Calculated properties

At the a learned potential, harmonic, on a structure that the potential relaxed and DFT didn't level, PbLaLuS₄ in Pnma (element: Pb) shows a lowest Γ-point optical phonon frequency from a machine-learned potential (negative if imaginary) of 28 cm⁻¹, a ML-potential frequency of the top Gamma-point phonon excluding the LO shift of 319 cm⁻¹, a lowest cell-doubling zone-boundary phonon frequency (MLIP, imaginary modes shown as negative) of 22 cm⁻¹, a most negative phonon frequency (MLIP, 0 if no imaginary modes) of 0 cm⁻¹, a highest phonon frequency from a machine-learned interatomic potential of 322 cm⁻¹ and a ⟨ωph⟩ (ML potential) of 167 cm⁻¹.